Calculated properties

hydroxylated β-Ga$_2$O$_3$(010) (5.8 terminal OH/nm², 5.8 bridging OH/nm²), surface O atom (bonded to 2 Ga, and to Hf of the adsorbate; 1.7 Å below the adsorbate-free surface's top heavy atom) beside the adsorbed product of the step O-H* + Hf(NMe2)4 → O-Hf(NMe2)3* + HNMe2, surface coverage 0.73 nm⁻² | HSE06 ΔSCF on r2SCAN+rVV10 geometries (remark: its lab check passed, but had no case like this; the product may have lower forms) | core-level O 1s binding energy (from the vacuum level of the adsorbate-free surface, calibrated to one measured line): 535.09 eV | core-level O 1s binding-energy shift (relative to the substrate's own line): -0.66 eV
Si, Al-Au pair (Al$_\text{Si}$–Au$_\text{Si}$), charge -1, spin 1/2, about Cs symmetry, nucleus: Si with 4 Si at 2.32 to 2.36 Å, 4.7 Å from the atom with the most spin, mean of 2 alike | hybrid DFT (HSE06) (remark: the isotropic part lacks core polarization) | principal ²⁹Si hyperfine value (smallest in size): -9.77 MHz | principal ²⁹Si hyperfine value (middle in size): -9.83 MHz | principal ²⁹Si hyperfine value (largest in size): -17.5 MHz
bare TiN(111), ending in Ti, surface Ti atom (bonded to 6 N; 2.3 Å below the surface's top heavy atom; one of 12 alike) | PBEsol ΔSCF on r2SCAN+rVV10 geometries (remark: its lab check passed, but had no case like this; its calibration, in a metal, may not carry over) | core-level Ti 2p3/2 binding energy (from the Fermi level, calibrated to one measured line): 454.69 eV
the gas-phase ion-pair formation e⁻ + Ta(NtBu)H3 → Ta(NtBu)H2⁺ + H⁻ + e⁻ | r2SCAN-D4//ωB97X-D3(BJ) (remark: not checked against measurements) | thermochemical threshold energy at 0 K: 9.63 eV